Simulation summary

Q: What does PBE0-D3(BJ) give for gaseous LaCp2(SMe)?
A: The molecular dipole moment is 2.14 D, the E_HOMO is -5.97 eV, the theoretical E_LUMO − E_HOMO is 4.48 eV, the zero-point vibrational energy is 538.1 kJ/mol, the S°(298 K) is 517 J/(mol K) and the harmonic vibrational frequency of the most intense IR band is 788 1/cm.

Task: estimate the r2SCAN+rVV10 result for an M-phase (P21/c) HfO2 (101) film with 5 layers of metal ions and vacuum on both sides (nothing adsorbed on either face) (remark: not checked against measurements).
Answer: σ_surf along the 5.18 Å cell vector (tension-positive convention) 1.90 N/m, tension-positive surface stress at right angles to the cell's 5.18 Å side 0.96 N/m and surface shear stress magnitude along the 5.18 Å cell vector 0.78 N/m